the reaction Mo(CO)6(g) + 3 O2(g) → Mo(s) + 6 CO2(g)
functional: ωB97M-V with measured sublimation enthalpies
remark: this method missed its lab check
reaction enthalpy at 298 K: -15.16 eV

the reaction RuOF4(g) + 1/3 (CH3)3CNH2(g) → Ru(s) + 2/3 CF2O(g) + 1/3 HCN(g) + 1/3 CO(g) + 1/3 H2(g) + 8/3 HF(g)
functional: ωB97M(2) with measured sublimation enthalpies
remark: the same calculation in ωB97M-V missed its lab check
reaction enthalpy at 298 K: -3.10 eV

the reaction Ir(C2H4)2Cp(g) + 18 H2O(g) → Ir(s) + 9 CO2(g) + 49/2 H2(g)
functional: CCSD(T) with measured sublimation enthalpies
reaction enthalpy at 298 K: 6.77 eV

reaction Rh(CH2CHCH2)3(g) + 3/2 CH3CH(CH3)OH(g) → Rh(s) + 3/2 CH3C(CH3)O(g) + 3 CH3CHCH2(g)
functional: ωB97M-V with measured sublimation enthalpies
remark: this method missed its lab check
reaction enthalpy at 298 K: -1.63 eV